First-principles data

[r²SCAN+rVV10] (100) LiF, ligand transfer F* + Si(CH3)4 → CH3* + SiF(CH3)3, which hands CH3 to a top Li atom (originally bonded to 5 F), 1.18 nm² cell: length of the new C-Li bond in the product = 2.35 Å